First-principles data

Formula & Functional & Closest C(ads)–Ir(surf) contact [Å] & Closest O(ads)–Ir(surf) contact [Å] & Length of the C–H bond in the adsorbed state [Å] & max. C-C bond length (adsorbate) [Å] & Longest intra-adsorbate C-O bond length [Å] \\
\hline
adsorbed CH3C(CH)(O)O on Ir(100) & rev-vdW-DF2 & 2.00 & 2.01 & 1.10 & 1.53 & 1.55 \\